First-principles data

compound  symmetry  case  method  theoretical E_gap [eV]
ordered Sc0.5In0.5N(11-20) slab  No. 156  film thickness 3.6 Å  DFT (PBEsol)  1.55